tetragonal Mn3Co4Ge (manganese cobalt germanide) [I4/mmm, tetragonal], (110)-oriented surface; DFT (r2SCAN); surface energy per unit area: 2.16 J/m²
La2PtSi2 [C2/m], (112) surface; DFT (r2SCAN); surface energy per unit area: 1.01 J/m²
Y3Pt4Ge6 [P21/m], (102) surface; DFT (r2SCAN); surface energy per unit area: 1.20 J/m²
α-aluminium fluoride [R-3c, rhombohedral], (10-10)-oriented surface; DFT (r2SCAN); surface energy per unit area: 1.09 J/m²
Zr2Fe3Si [P63/mmc], (20-21) surface; DFT (r2SCAN); surface energy per unit area: 2.38 J/m²
orthorhombic Hf2AlGe3 (hafnium aluminum germanide) [Amm2, orthorhombic], (001)-oriented surface; DFT (r2SCAN); surface energy per unit area: 1.79 J/m²
tetragonal GaOF [P4_12_12, tetragonal], (201)-oriented surface; DFT (r2SCAN); surface energy per unit area: 0.96 J/m²
triclinic Hf3ZrO (hafnium zirconium oxide) [P-1, triclinic], (211)-oriented surface; DFT (r2SCAN); surface energy per unit area: 2.16 J/m²
cubic Al4SbP3 [P-43m, cubic], (110)-oriented surface; DFT (r2SCAN); surface energy per unit area: 0.83 J/m²
trigonal Mg4CdTe5 (magnesium cadmium telluride) [P3m1, trigonal], (01-11)-oriented surface; r2SCAN+rVV10 (remark: perhaps lowered by a distortion); surface energy per unit area: 0.49 J/m²
Dy2Se2S [Pnma], (100) surface; r2SCAN+rVV10; surface energy per unit area: 0.56 J/m²
Ti4TaC4 [C2/m], (201) surface; DFT (r2SCAN); surface energy per unit area: 2.41 J/m²
monoclinic BaLaF5 (barium lanthanum fluoride) [C2/c, monoclinic], (110)-oriented surface; DFT (r2SCAN); surface energy per unit area: 0.50 J/m²
defect chalcopyrite zinc gallium telluride [I-4, tetragonal], (102)-oriented surface; r2SCAN+rVV10; surface energy per unit area: 0.53 J/m²
N2O [Pnma], (012) surface; r2SCAN+rVV10; surface energy per unit area: 0.11 J/m²
CsHg3Bi [I4mm], (103) surface; r2SCAN+rVV10 (remark: perhaps lowered by a distortion); surface energy per unit area: 0.37 J/m²